Calculated properties

baddeleyite-type O$_{2}$Ti / DFT-r2SCAN / elastic constant C$_{11}$ 361 GPa / elastic constant C$_{12}$ 140 GPa / elastic constant C$_{13}$ 67.7 GPa / elastic constant C$_{22}$ 399 GPa / elastic constant C$_{23}$ 137 GPa / elastic constant C$_{33}$ 285 GPa
Al$_{3}$FeIr$_{2}$ (P4/mmm) / DFT-r2SCAN / elastic constant C$_{11}$ 427 GPa / elastic constant C$_{12}$ 135 GPa / elastic constant C$_{13}$ 142 GPa / elastic constant C$_{33}$ 415 GPa / elastic constant C$_{44}$ 148 GPa / elastic constant C$_{66}$ 150 GPa
MoPtTi$_{3}$ (Cmcm) / DFT-r2SCAN / elastic constant C$_{44}$ 76.4 GPa / elastic constant C$_{55}$ 119 GPa / elastic constant C$_{66}$ 79.2 GPa
H$_{2}$NaNpO$_{4}$ (P2$_{1}$2$_{1}$2$_{1}$) / DFT-r2SCAN / elastic constant C$_{44}$ 39.9 GPa / elastic constant C$_{55}$ 31.8 GPa / elastic constant C$_{66}$ 29.9 GPa
La2Co2GaC (Immm) / DFT-r2SCAN / elastic constant C$_{11}$ 163 GPa / elastic constant C$_{12}$ 68.6 GPa / elastic constant C$_{13}$ 63.3 GPa / elastic constant C$_{22}$ 227 GPa / elastic constant C$_{23}$ 34.6 GPa / elastic constant C$_{33}$ 114 GPa
double perovskite La$_{2}$O$_{6}$PtZn / DFT-r2SCAN / elastic constant C$_{11}$ 243 GPa / elastic constant C$_{12}$ 142 GPa / elastic constant C$_{13}$ 139 GPa / elastic constant C$_{22}$ 193 GPa / elastic constant C$_{23}$ 127 GPa / elastic constant C$_{33}$ 254 GPa
Ce$_{3}$Sb$_{5}$Ti (P6$_{3}$/mcm) / r2SCAN+rVV10 / elastic constant C$_{11}$ 119 GPa / elastic constant C$_{12}$ 44.9 GPa / elastic constant C$_{13}$ 33.1 GPa / elastic constant C$_{33}$ 124 GPa / elastic constant C$_{44}$ 37.9 GPa
As$_{2}$CNb$_{4}$ (Pbam) / DFT-r2SCAN / elastic constant C$_{44}$ 89.3 GPa / elastic constant C$_{55}$ 142 GPa / elastic constant C$_{66}$ 115 GPa
AgBa$_{3}$Zn$_{2}$ (P4/mmm) / DFT-r2SCAN / elastic constant C$_{11}$ 40.1 GPa / elastic constant C$_{12}$ 15.0 GPa / elastic constant C$_{13}$ 15.0 GPa / elastic constant C$_{33}$ 39.8 GPa / elastic constant C$_{44}$ 14.7 GPa / elastic constant C$_{66}$ 16.0 GPa
FeMn$_{11}$O$_{48}$P$_{12}$ (Pm) / r2SCAN+U / elastic constant C$_{46}$ 2.6 GPa
C$_{10}$Cs (Im$\bar{3}$) / DFT-r2SCAN / elastic constant C$_{11}$ 54.5 GPa / elastic constant C$_{12}$ 18.2 GPa / elastic constant C$_{44}$ 14.2 GPa
In$_{2}$NbS$_{6}$Ta$_{2}$ (R32) / DFT-r2SCAN / elastic constant C$_{11}$ 149 GPa / elastic constant C$_{12}$ 37.3 GPa / elastic constant C$_{13}$ 6.3 GPa / elastic constant C$_{33}$ 20.8 GPa / elastic constant C$_{44}$ 11.7 GPa / elastic constant C$_{14}$ 0.4 GPa
Sc2HfZr3N6 (C2/m) / DFT-r2SCAN / elastic constant C$_{46}$ 21.1 GPa
N$_{2}$O$_{3}$Zr$_{3}$ (Cm) / DFT-r2SCAN / elastic constant C$_{44}$ 97.0 GPa / elastic constant C$_{55}$ 80.5 GPa / elastic constant C$_{66}$ 33.1 GPa / elastic constant C$_{15}$ 4.3 GPa / elastic constant C$_{25}$ -0.4 GPa / elastic constant C$_{35}$ -5.9 GPa
Cu$_{7}$Mg$_{3}$Zn$_{2}$ (R$\bar{3}$m) / DFT-r2SCAN / elastic constant C$_{11}$ 152 GPa / elastic constant C$_{12}$ 82.1 GPa / elastic constant C$_{13}$ 77.0 GPa / elastic constant C$_{33}$ 167 GPa / elastic constant C$_{44}$ 29.9 GPa / elastic constant C$_{14}$ 7.3 GPa
Fe$_{2}$C$_{2}$N$_{3}$H$_{3}$F$_{5}$ (C2/c) / DFT-r2SCAN / elastic constant C$_{46}$ 4.9 GPa
NbNi$_{3}$Pt$_{4}$ (I4/mmm) / DFT-r2SCAN / elastic constant C$_{11}$ 339 GPa / elastic constant C$_{12}$ 193 GPa / elastic constant C$_{13}$ 184 GPa / elastic constant C$_{33}$ 320 GPa / elastic constant C$_{44}$ 118 GPa / elastic constant C$_{66}$ 144 GPa
B$_{12}$MgSi$_{2}$ (Pnma) / DFT-r2SCAN / elastic constant C$_{44}$ 173 GPa / elastic constant C$_{55}$ 126 GPa / elastic constant C$_{66}$ 117 GPa
MoCr3B4 (Imm2) / DFT-r2SCAN / elastic constant C$_{11}$ 515 GPa / elastic constant C$_{12}$ 121 GPa / elastic constant C$_{13}$ 139 GPa / elastic constant C$_{22}$ 515 GPa / elastic constant C$_{23}$ 153 GPa / elastic constant C$_{33}$ 582 GPa
C$_{3}$NbTa$_{2}$ (Immm) / DFT-r2SCAN / elastic constant C$_{44}$ 189 GPa / elastic constant C$_{55}$ 302 GPa / elastic constant C$_{66}$ 188 GPa
CaIn$_{2}$Ni$_{4}$Y (Pmm2) / DFT-r2SCAN / elastic constant C$_{11}$ 152 GPa / elastic constant C$_{12}$ 66.7 GPa / elastic constant C$_{13}$ 67.0 GPa / elastic constant C$_{22}$ 156 GPa / elastic constant C$_{23}$ 32.0 GPa / elastic constant C$_{33}$ 143 GPa
C$_{4}$Hf$_{2}$NbTa (P2/m) / DFT-r2SCAN / elastic constant C$_{11}$ 563 GPa / elastic constant C$_{12}$ 137 GPa / elastic constant C$_{13}$ 158 GPa / elastic constant C$_{22}$ 567 GPa / elastic constant C$_{23}$ 159 GPa / elastic constant C$_{33}$ 543 GPa
Y4Bi2SbAs (P2/m) / r2SCAN+rVV10 / elastic constant C$_{11}$ 119 GPa / elastic constant C$_{12}$ 33.9 GPa / elastic constant C$_{13}$ 47.3 GPa / elastic constant C$_{22}$ 118 GPa / elastic constant C$_{23}$ 47.4 GPa / elastic constant C$_{33}$ 106 GPa
Ba5In3Ga2Sn (P-6m2) / DFT-r2SCAN / elastic constant C$_{11}$ 55.2 GPa / elastic constant C$_{12}$ 19.5 GPa / elastic constant C$_{13}$ 15.8 GPa / elastic constant C$_{33}$ 69.6 GPa / elastic constant C$_{44}$ 17.3 GPa
CaGe$_{2}$Ir (Cmcm) / DFT-r2SCAN / elastic constant C$_{11}$ 181 GPa / elastic constant C$_{12}$ 47.3 GPa / elastic constant C$_{13}$ 105 GPa / elastic constant C$_{22}$ 92.0 GPa / elastic constant C$_{23}$ 32.2 GPa / elastic constant C$_{33}$ 121 GPa
AgBiP2S6 (P-1) / r2SCAN+rVV10 / elastic constant C$_{24}$ 7.0 GPa / elastic constant C$_{25}$ 0.5 GPa / elastic constant C$_{26}$ 4.2 GPa / elastic constant C$_{34}$ 10.4 GPa / elastic constant C$_{35}$ -5.1 GPa / elastic constant C$_{36}$ 2.4 GPa
AgCdInS$_{3}$ (Cm) / r2SCAN+rVV10 / elastic constant C$_{46}$ -5.7 GPa
CrPd6Au (P4/mmm) / DFT-r2SCAN / elastic constant C$_{11}$ 213 GPa / elastic constant C$_{12}$ 153 GPa / elastic constant C$_{13}$ 152 GPa / elastic constant C$_{33}$ 212 GPa / elastic constant C$_{44}$ 71.6 GPa / elastic constant C$_{66}$ 82.8 GPa
BaP$_{2}$S$_{6}$ (C2/c) / r2SCAN+rVV10 (remark: elastically unstable) / elastic constant C$_{46}$ -7.3 GPa
InNTi$_{2}$ MAX phase / DFT-r2SCAN / elastic constant C$_{11}$ 266 GPa / elastic constant C$_{12}$ 68.2 GPa / elastic constant C$_{13}$ 104 GPa / elastic constant C$_{33}$ 267 GPa / elastic constant C$_{44}$ 102 GPa
CuF2·2H2O (C2/m) / r2SCAN+rVV10 / elastic constant C$_{46}$ 15.5 GPa
ordered BaIn$_{0.5}$Ga$_{0.5}$ (Amm2) / DFT-r2SCAN (remark: elastically unstable) / elastic constant C$_{44}$ 14.8 GPa / elastic constant C$_{55}$ -2.5 GPa / elastic constant C$_{66}$ 15.0 GPa